Calculated properties

| Formula | System | Functional | Remark | Result |
|---|---|---|---|---|
| WF6 adsorbed on the α-cristobalite SiO2 (101) surface with 2.4 OSiMe3 nm⁻² and 2.4 OH nm⁻² | non-dissociative adsorption, θ = 0.61 nm⁻² | RPA@PBEsol//r2SCAN+rVV10 | not checked against measurements; one of several forms of this termination | energy of adsorption, negative when adsorption is favorable -0.20 eV |
| H2S adsorbed on chlorinated α-Al2O3(0001), with 5.1 terminal Cl and 5.1 bridging OH per nm² | non-dissociative adsorption, θ = 0.73 nm⁻² | RPBE-D3//r2SCAN+rVV10 | not checked against measurements | energy of adsorption, negative when adsorption is favorable -0.33 eV |
| hydroxylated monoclinic HfO2(-111) (2.3 terminal OH and 2.3 bridging OH per nm²) with adsorbed SiCl4 | non-dissociative adsorption, θ = 0.76 nm⁻² | r2SCAN+rVV10 | not checked against measurements; at best metastable, as a reacted form is lower in r2SCAN+rVV10 | energy of adsorption, negative when adsorption is favorable -1.32 eV |
| CF4 adsorbed on bare MgO(100) | coverage 0.71 per nm², intact | rev-vdW-DF2//r2SCAN+rVV10 | not checked against measurements | energy of adsorption, negative when adsorption is favorable -0.15 eV |
| Mo(CO)6 on the bare p(2×2)-reconstructed Si(100) surface with buckled dimers | non-dissociative adsorption, θ = 0.85 nm⁻² | ωB97M-V//r2SCAN+rVV10 | the same calculation in r2SCAN+rVV10 missed its lab check; at best metastable, as a reacted form is lower in r2SCAN+rVV10 | energy of adsorption, negative when adsorption is favorable -0.73 eV |
| adsorption of OH on bare hexagonal La2O3(0001) | non-dissociative adsorption, θ = 0.83 nm⁻² | RPBE-D3//r2SCAN+rVV10 | not checked against measurements | energy of adsorption, negative when adsorption is favorable -1.44 eV |
| clean InP(110) with adsorbed HCl | non-dissociative adsorption, θ = 0.68 nm⁻² | rev-vdW-DF2//r2SCAN+rVV10 | the same calculation in r2SCAN+rVV10 missed its lab check; at best metastable, as a reacted form is lower in r2SCAN+rVV10 | energy of adsorption, negative when adsorption is favorable -0.29 eV |
| hexafluorobutadiene adsorbed on bare Cu2O(111) | non-dissociative adsorption, θ = 0.81 nm⁻² | RPBE-D3//r2SCAN+rVV10 | not checked against measurements; the surface is metastable, as it has a lower form; a bond of the surface opens | energy of adsorption, negative when adsorption is favorable -2.03 eV |
| cyclo-C(CH2CH3)CH2CH2CH2CH adsorption structure on Ir(111) | - | rev-vdW-DF2 | this method missed its lab check | Ead (negative = bound) -1.49 eV; formation energy ΔEf with respect to gaseous CH4 and H2 4.39 eV |
| Hacac* on Pt(111) | Hacac: acetylacetone (enol) | r2SCAN+rVV10//rev-vdW-DF2 | the same calculation in rev-vdW-DF2 missed its lab check | Ead (negative = bound) -1.67 eV; formation energy relative to CH4(g), H2O(g) and H2(g) 4.36 eV |
| Cl atom adsorbed on the clean Ru(0001) surface | θ = 0.99 nm⁻² | r2SCAN+rVV10 | this method missed its lab check | energy of adsorption, negative when adsorption is favorable -4.17 eV; binding energy relative to ½ Cl2 (negative = more stable than ½ Cl2) -2.86 eV |
| NH3 on AlN(10-10) with OH on all top Al sites and H on all top N sites, one per site | non-dissociative adsorption, θ = 1.08 nm⁻² | r2SCAN+rVV10 | not checked against measurements; the surface is metastable, as it has a lower form | energy of adsorption, negative when adsorption is favorable -0.49 eV |
| O3 on the fluorinated anatase TiO2(101) surface, terminal F 5.2 nm⁻², bridging F 5.2 nm⁻² | non-dissociative adsorption, θ = 0.86 nm⁻² | ωB97M-V//r2SCAN+rVV10 | not checked against measurements | energy of adsorption, negative when adsorption is favorable -0.21 eV |
| Ni(Me-amd)2 adsorbed on Al/Ni-terminated NiAl(110) precovered with 4.9 CN per nm² | 1.64 nm² cell, Me-amd: N,N'-dimethylacetamidinate | r2SCAN+rVV10//rev-vdW-DF2 | the same calculation in rev-vdW-DF2 missed its lab check on clean surfaces | Ead (negative = bound) -3.34 eV |
| Cu(110) with adsorbed NH3 and no other surface species or termination layer | non-dissociative adsorption, θ = 0.93 nm⁻² | r2SCAN+rVV10 | this method missed its lab check | energy of adsorption, negative when adsorption is favorable -1.02 eV |
| phenol adsorbed on bare cubic TaN(100), distorted | non-dissociative adsorption, θ = 0.65 nm⁻² | vdW-DF2 | the same calculation in r2SCAN+rVV10 missed its lab check; the thin slab distorts; the surface is metastable, as it has a lower form | energy of adsorption, negative when adsorption is favorable -0.89 eV |
| GaMe3 adsorbed on Ge(100)-(2×1), with one H on each dimer atom | coverage 0.78 per nm², intact | rev-vdW-DF2//r2SCAN+rVV10 | not checked against measurements; at best metastable, as a reacted form is lower in r2SCAN+rVV10 | energy of adsorption, negative when adsorption is favorable -0.45 eV |
| Co(0001) with adsorbed Mo(C6H6)2 and no other surface species or termination layer | non-dissociative adsorption, θ = 1.19 nm⁻² | r2SCAN+rVV10 | this method missed its lab check; partly dissociated, with a bond stretched by over 18% | energy of adsorption, negative when adsorption is favorable -1.70 eV |
| C2H2 adsorbed on Rh(111) precovered with 15.9 Zn per nm² | 1.01 nm² cell | r2SCAN+rVV10//rev-vdW-DF2 | the same calculation in rev-vdW-DF2 missed its lab check on clean surfaces; the slab's lower magnetic state isn't used | Ead (negative = bound) -0.94 eV; coverage-induced change in adsorption energy from the clean surface (positive if weaker) 2.21 eV |
| SiHCl3 on MnP-type RhSi(011), Si-terminated, in the b < a < c axis setting | - | r2SCAN+rVV10//rev-vdW-DF2 | the same calculation in rev-vdW-DF2 missed its lab check | Ead (negative = bound) -0.55 eV; formation energy relative to HCl(g), SiH4(g) and H2(g) -3.09 eV |
| HCHO on Mo(111) | - | RPBE//rev-vdW-DF2 | the same calculation in rev-vdW-DF2 missed its lab check | Ead (negative = bound) -1.49 eV; formation energy relative to CH4(g), H2O(g) and H2(g) 0.88 eV |
| AlH2(N(CH3)2) adsorbed on Al/Ir-terminated IrAl(110) | - | r2SCAN+rVV10//rev-vdW-DF2 | the same calculation in rev-vdW-DF2 missed its lab check; a bond is so stretched that an adsorbate may be little more than its pieces | Ead (negative = bound) -4.28 eV; ΔE_form (ref. Al(s), CH4(g), NH3(g), H2(g)) -1.54 eV |
| atomic O on the bare rutile SnO2(110) surface | θ = 0.78 nm⁻² | rev-vdW-DF2//r2SCAN+rVV10 | not checked against measurements; depends on the slab's thickness | energy of adsorption, negative when adsorption is favorable -2.60 eV; binding energy relative to ½ O2 (negative = more stable than ½ O2) 0.48 eV |
| NiF2 adsorbed on the NiSi (010) facet terminated by nickel and silicon (b axis shortest, c axis longest) | - | optB88-vdW//rev-vdW-DF2 | the same calculation in rev-vdW-DF2 missed its lab check; some starts fell apart, so it may be short-lived | Ead (negative = bound) -3.29 eV; E_f [reference phases: Ni(s), HF(g), H2(g)] -0.92 eV |
| adsorbed HCN on β-phase Mo2N(001) with a mixed Mo–N termination | - | rev-vdW-DF2 | this method missed its lab check | Ead (negative = bound) -2.39 eV; formation energy relative to CH4(g), NH3(g) and H2(g) 0.82 eV |
| MoO2Cl2 on fluorinated monoclinic ZrO2(-111) with 18.0 F/nm² | non-dissociative adsorption, θ = 0.75 nm⁻² | HSE06-D3//r2SCAN+rVV10 | not checked against measurements; the surface is metastable, as it has a lower form; a bond of the surface opens | energy of adsorption, negative when adsorption is favorable -1.20 eV |
| Al(CH3CH(CH2)CH3)2I adsorbate on the (111) face of Al3Sc terminated by aluminum and scandium | - | RPBE//rev-vdW-DF2 | the same calculation in rev-vdW-DF2 missed its lab check; an adsorbate has partly split; some starts fell apart, so it may be short-lived | Ead (negative = bound) -0.34 eV; ΔE_form (ref. Al(s), CH4(g), HI(g), H2(g)) 5.00 eV |
| Al(C2H5)3 adsorbed on Al/Rh-terminated RhAl(110) | - | optB88-vdW//rev-vdW-DF2 | the same calculation in rev-vdW-DF2 missed its lab check | Ead (negative = bound) -1.72 eV; E_f [reference phases: Al(s), CH4(g), H2(g)] 2.48 eV |
| AlCl3 on β-Si3N4(0001) with 6.0 Si-H and 6.0 NH per nm² | non-dissociative adsorption, θ = 0.67 nm⁻² | r2SCAN+rVV10 | not checked against measurements; counts from the monomer, though the vapour can be largely dimers | energy of adsorption, negative when adsorption is favorable -1.58 eV |
| surface-bound I2 on (10-11)-oriented hexagonal MoSi2 with silicon termination | - | rev-vdW-DF2 | this method missed its lab check; some starts fell apart, so it may be short-lived | Ead (negative = bound) -0.98 eV; formation energy ΔEf with respect to gaseous HI and H2 -0.96 eV |
| HCl on Ni(111) | - | RPBE//rev-vdW-DF2 | the same calculation in rev-vdW-DF2 missed its lab check | Ead (negative = bound) 0.19 eV |
| HfCl4/Si0.5Ge0.5(100)-p(2×2), bare surface, buckled dimers | non-dissociative adsorption, θ = 0.82 nm⁻² | RPBE-D3//r2SCAN+rVV10 | the same calculation in r2SCAN+rVV10 missed its lab check; one random arrangement of the alloy | energy of adsorption, negative when adsorption is favorable -0.92 eV |